r²SCAN gives a-In-Ga-Mg-O (In:Ga:Mg = 1:1:1) containing an H_i defect (154-atom model no. 5, EF = E_CBM, chemical potential from ½H2) (remark: a learned potential made the glass; not checked against measurements) a ΔEf of the most stable configuration among the sites, q = +1 of -1.24 eV, a minimum E_form over sites (q = -1, non-hydride structures omitted at q = -1) of 0.63 eV and a ΔEf of OH adjacent to two trapped electrons at its lowest-energy site (q = -1) of 0.10 eV.
r2SCAN molecular dynamics gives the recoil ejection of N from the surface of GaN(0001), with H on three in four of the top Ga atoms (kick along the outward normal to the N atom, which has 4 N-Ga bonds to the surface and lies 2.31 Å below the highest atom, 1.05 nm² cell at 0 K, one trajectory after a recoil of 11.93 eV) a height of the N atom above its initial position at 4.29 fs of 0.54 Å, a height of the N atom above its initial position at 8.95 fs of 1.07 Å, a height of the N atom above its initial position at 13.29 fs of 1.51 Å, a height of the N atom above its initial position at 20.12 fs of 2.07 Å, a height of the N atom above its initial position at 27.63 fs of 2.55 Å and a height of the N atom above its initial position at 37.94 fs of 3.03 Å.
a mean-field microkinetic model on rev-vdW-DF2 (worse than guessing on published processes) predicts that thermal ALD of IrAl on Al/Ir-terminated IrAl(110) from Ir(EtCp)(cod), then AlI3, then H2 (doses: 10 Pa for 2 s then 100 Pa for 10 s then 100 Pa for 10 s, with 5 s purges, cod: 1,5-cyclooctadiene) (remark: this model missed its lab check; the model has no sink for the precursor's carbon, so any that stays limits growth; no growth of IrAl; that may be false, as this functional puts deposition too far uphill; not yet steady) has a net GPC (Al, 200 °C) of 0.018 atoms/nm² and a net GPC (Ir, 200 °C) of 0.018 atoms/nm².
r2SCAN+rVV10 predicts that initially bare rutile GeO2(110), after adsorbing 1.9 HBr per nm² (1.07 nm² cell) (remark: sensitive to the slab's thickness) has a Bader charge state (average net charge) of newly added H attached to 1 O of 0.63 e and a mean bonded H-O interatomic distance, added H attached to 1 O of 0.982 Å.